an O vacancy with added NH near the interface of amorphous HfO2 on amorphous In2O3, 0.6 Å into the amorphous In2O3 from interface 1 by TASK (remark: one site in one model; a metastable level in HSE06; the glass itself may hold the carrier; includes a wider rearrangement of the stack; the same calculation in HSE06 missed its lab check) → (+2/+1) charge transition level above the VBM of amorphous In2O3 1.26 eV